Computed values

Within MACE-MPA-0+D3(BJ) (machine-learned potential), BaSrTe<sub>2</sub>O<sub>8</sub> (R-3, no. 148) is found to have a shear modulus (VRH average) of 18.05 GPa, a Hill-averaged Young's modulus of 47.76 GPa, an elastic stiffness constant C<sub>11</sub> of 73.89 GPa, an elastic stiffness constant C<sub>12</sub> of 43.08 GPa, an elastic stiffness constant C<sub>13</sub> of 33.33 GPa and an elastic stiffness constant C<sub>33</sub> of 50.64 GPa.
Na<sub>8</sub>SeS<sub>3</sub> (Pm-3m, no. 221) was studied in PET-OMat-S (machine-learned potential), where its shear modulus (VRH average) equals 14.24 GPa, its Hill-averaged Young's modulus equals 35.29 GPa, its maximum phonon frequency at Γ (simulation cell) equals 228.2 cm-1, its ΔH<sub>mix</sub> relative to Na<sub>2</sub>Se (Fm-3m) and Na<sub>2</sub>S (Fm-3m) equals 3.262 meV per atom, its Poisson's ratio (Voigt–Reuss–Hill average) equals 0.239 and its longitudinal wave velocity of the polycrystalline aggregate equals 4.514 km s⁻¹.
Within HSE06 hybrid DFT, Ag2PbBr4 (C2/m) (remark: doubtful: the cell is unstable against strain in DFT) is found to have a shear modulus (VRH average) of 4.49 GPa, a Hill-averaged Young's modulus of 11.75 GPa, a Poisson's ratio (Voigt–Reuss–Hill average) of 0.309, a longitudinal wave velocity of the polycrystalline aggregate of 1.776 km s⁻¹, an aggregate shear-wave velocity V<sub>S</sub> of 0.933 km s⁻¹ and a θ<sub>D</sub> from the mean sound velocity of 95.73 K.
Within PET-MAD-S 1.6 (machine-learned potential), In<sub>6</sub>P<sub>5</sub>N (C222, no. 21) is found to have a shear modulus (VRH average) of 33.79 GPa, a Hill-averaged Young's modulus of 87.90 GPa, a Poisson's ratio (Voigt–Reuss–Hill average) of 0.300, an empirical Vickers hardness estimate of 5.103 GPa, a longitudinal wave velocity of the polycrystalline aggregate of 4.863 km s⁻¹ and an aggregate shear-wave velocity V<sub>S</sub> of 2.597 km s⁻¹.
BeZnGeTe<sub>4</sub> (I-4, no. 82) was studied in PET-MAD-S 1.6 (machine-learned potential), where its shear modulus (VRH average) equals 24.84 GPa, its Hill-averaged Young's modulus equals 60.69 GPa, its elastic stiffness constant C<sub>11</sub> equals 57.04 GPa, its elastic stiffness constant C<sub>12</sub> equals 24.02 GPa, its elastic stiffness constant C<sub>13</sub> equals 26.37 GPa and its elastic stiffness constant C<sub>33</sub> equals 59.79 GPa.
Within DFT (PBEsol), TiPtPd<sub>2</sub> (P4/mmm, no. 123) is found to have a shear modulus (VRH average) of 113.7 GPa, a Hill-averaged Young's modulus of 292.5 GPa, an elastic stiffness constant C<sub>11</sub> of 338.8 GPa, an elastic stiffness constant C<sub>12</sub> of 180.5 GPa, an elastic stiffness constant C<sub>13</sub> of 168.6 GPa and an elastic stiffness constant C<sub>33</sub> of 343.0 GPa.
Within GFN1-xTB (tight binding), TlAl<sub>3</sub>P<sub>4</sub> (P3m1, no. 156) is found to have a shear modulus (VRH average) of 29.91 GPa, a Hill-averaged Young's modulus of 76.86 GPa, an elastic stiffness constant C<sub>11</sub> of 100.3 GPa, an elastic stiffness constant C<sub>12</sub> of 40.71 GPa, an elastic stiffness constant C<sub>13</sub> of 32.17 GPa and an elastic stiffness constant C<sub>33</sub> of 126.6 GPa.
Cs<sub>2</sub>NaSbSe<sub>4</sub> (I-42m, no. 121) was studied in vdW-DF3-opt1, where its shear modulus (VRH average) equals 7.03 GPa, its Hill-averaged Young's modulus equals 18.57 GPa, its elastic stiffness constant C<sub>11</sub> equals 34.51 GPa, its elastic stiffness constant C<sub>12</sub> equals 9.27 GPa and its elastic stiffness constant C<sub>13</sub> equals 7.18 GPa.
Within PET-MAD-S 1.6+D3(BJ) (machine-learned potential), FrInSe<sub>2</sub> (R-3m, no. 166) is found to have a shear modulus (VRH average) of 20.73 GPa, a Hill-averaged Young's modulus of 53.26 GPa, an elastic stiffness constant C<sub>11</sub> of 65.31 GPa, an elastic stiffness constant C<sub>12</sub> of 29.81 GPa, an elastic stiffness constant C<sub>13</sub> of 23.17 GPa and an elastic stiffness constant C<sub>33</sub> of 89.56 GPa.
VFe<sub>2</sub>ZnN (P4/mmm, no. 123) was studied in MACE-MPA-0 (machine-learned potential) (remark: not the ground state), where its shear modulus (VRH average) equals 75.76 GPa, its Hill-averaged Young's modulus equals 199.7 GPa, its elastic stiffness constant C<sub>11</sub> equals 278.1 GPa, its elastic stiffness constant C<sub>12</sub> equals 129.2 GPa, its elastic stiffness constant C<sub>13</sub> equals 108.9 GPa and its elastic stiffness constant C<sub>33</sub> equals 408.1 GPa.
Hg<sub>2</sub>SnGeAs<sub>2</sub>P<sub>2</sub> (C2, no. 5) was studied in PET-MAD-S 1.6 (machine-learned potential), where its shear modulus (VRH average) equals 28.64 GPa, its Hill-averaged Young's modulus equals 74.63 GPa, its maximum phonon frequency at Γ (simulation cell) equals 332.2 cm-1, its ΔH<sub>mix</sub> relative to Hg<sub>2</sub>SnGeP<sub>4</sub> (I-4) and Hg<sub>2</sub>SnGeAs<sub>4</sub> (I-4) equals 3.061 meV per atom, its Poisson's ratio (Voigt–Reuss–Hill average) equals 0.303 and its longitudinal wave velocity of the polycrystalline aggregate equals 3.922 km s⁻¹.
Within SevenNet-0 (machine-learned potential), RbLaPbF<sub>6</sub> (P3, no. 143) is found to have a shear modulus (VRH average) of 20.75 GPa, a Hill-averaged Young's modulus of 54.52 GPa, an elastic stiffness constant C<sub>11</sub> of 77.71 GPa, an elastic stiffness constant C<sub>12</sub> of 37.25 GPa, an elastic stiffness constant C<sub>13</sub> of 31.88 GPa and an elastic stiffness constant C<sub>33</sub> of 82.01 GPa.